near-interface oxygen vacancy in the Al2O3/In-terminated InAs(001) stack, 3.2 Å into the amorphous Al2O3 from interface 2, the lower cation-terminated (001) face of InAs against Al2O3, at a site bonded to 3 Al / DFT (r2SCAN) (remark: one site in one model; one charge is only metastable; a nearby site is lower; a lower state of another sort isn't counted; the same calculation in HSE06 missed its lab check) / thermodynamic charge transition level ε(+1/0) referenced to the InAs valence band maximum: 0.57 eV